DFT results

YInSb₂S₈ (C2/m) was studied in r²SCANh (remark: doubtful: it includes the strain energy of another functional's geometry), where its mixing enthalpy with respect to P2/m InSbS$_{4}$ and P2/m YSbS$_{4}$ equals 10.79 meV/atom.